Calculated properties

* La-Co-Ir compound LaCoIr (space group C2/m): r²SCAN largest local spin moment inside an integration sphere 1.74 μB, energy of the most stable non-altermagnetic spin configuration with respect to the most stable altermagnetic one -128 meV per magnetic atom
* Li3Sn2 (space group P21/m): r²SCAN ħω_p (intraband, unscreened) 5.00 eV, minimum Drude plasma frequency over polarization directions 2.08 eV, energy of the lowest-lying plasmon 12.83 eV, localized surface plasmon resonance quality factor −ε1/ε2 at 633 nm 0.07, solar absorptance αs (opaque) 37 %, daylight transmittance of a 10 nm film 22 %
* Zr5Ga3S (space group P63/mcm): r²SCAN S 3p electron count per atom (filled states) 4.4, centre of gravity of the occupied S 3p states with respect to the Fermi energy -5.66 eV
* La(SeO3)2 (space group P21/c): r²SCAN mean Bader charge on lanthanum atoms 2.31 e, mean Bader charge on selenium atoms 2.23 e, mean Bader charge on oxygen atoms -1.13 e
* MgNb4VO12 (magnesium niobium vanadium oxide) (space group P1): r²SCAN+U enthalpy of formation -2.91 eV atom⁻¹
* Ta-W-Ru compound Ta5W4Ru (space group P4/mmm): r²SCAN CIELAB lightness L* 79, CIELAB a* 2, color parameter b* 3, C* (CIELAB color) 3
* Tb-Fe-Al compound TbFe4Al8 (space group I4/mmm): r²SCAN shear elastic modulus 89.0 GPa, Young's modulus 214 GPa, lateral contraction ratio ν 0.20, ρ_calc 5.23 g/cm^3, inverse volume compressibility 119 GPa, AU 0.28
* ErTm5N6 (erbium thulium nitride) (space group C2/m): HSE06 (remark: 4f levels left out) theoretical E_gap 0.99 eV
* SrAcAgTe3 (space group P21/m): r²SCAN+rVV10 average volume per atom 35.4 Å3/atom
* V-Rh-Pt compound V2RhPt5 (space group Amm2): r²SCAN Fermi-level DOS projected onto V 3d orbitals (per eV per V atom) 1.15, Fermi-level DOS projected onto Rh 4d orbitals (per eV per Rh atom) 1.19, Fermi-level DOS projected onto Pt 5d orbitals (per eV per Pt atom) 0.72
* ScMnFeGe2 (scandium manganese iron germanide) (space group I-4m2): r²SCAN (remark: metallic, and in good metals electrons carry most of the heat) Pugh ratio (K/G) 1.81, longitudinal sound velocity 5.13 km s⁻¹, transverse speed of sound 2.89 km s⁻¹, Debye velocity 3.22 km s⁻¹, T_Debye 382 K, minimal lattice thermal conductivity (k_min) 0.97 W/m-K
* FeSi-type ZrSb: r²SCAN dNN(Zr–Sb) 2.96 Å
* MnGaSe3 (manganese gallium selenide) (space group Pnma): r²SCAN Mn 3d electron count per atom (filled states) 5.3, centre of gravity of the occupied Mn 3d states with respect to the Fermi energy -3.49 eV, Ga 4s electron count per atom (filled states) 1.0, centre of gravity of the occupied Ga 4s states with respect to the Fermi energy -7.74 eV, Ga 4p electron count per atom (filled states) 1.8, Se 4p electron count per atom (filled states) 4.6
* Rb2TlHoF6 (rubidium thallium holmium fluoride) (space group I4/m): HSE06 (remark: 4f levels left out) theoretical minimum direct band gap 6.21 eV
* C4H18B10N2 (space group C2/c): r²SCAN+rVV10 shear elastic modulus 7.9 GPa, Young's modulus 19.9 GPa, lateral contraction ratio ν 0.26, ρ_calc 1.16 g/cm^3, inverse volume compressibility 13.0 GPa, AU 0.67
* V4O9 (vanadium oxide) (space group C2/m): r²SCAN+U magnetic moment per atom 0.15 μ_B/atom